alpha-cristobalite SiO2 (101) surface carrying 4.9 × 10¹⁴ single silanols/cm², band of the O-H stretch of hydrogen-bonded OH bonded to Ge (mixed with the O-H stretch of hydrogen-bonded OH bonded to Si; the lower in wavenumber of 2 such; one mode per cell) at the reacting site before the step Ge-O-H* + Hf(NMe2)4 → Ge-O-Hf(NMe2)3* + HNMe2 (earlier: GeCl4 binds at O-H and loses Cl as HCl, then H2O replaces the grafted group's Cl with OH, releasing HCl (three times)), 1.6 nm² supercell / r2SCAN+rVV10 / mean internuclear distance r of the bonds taking part in the stretch: 0.984 Å / axial component of the bond's Cartesian interatomic force constant: 39.5 eV/Å² / hydrogen-bonding distance r(H···O): 1.74 Å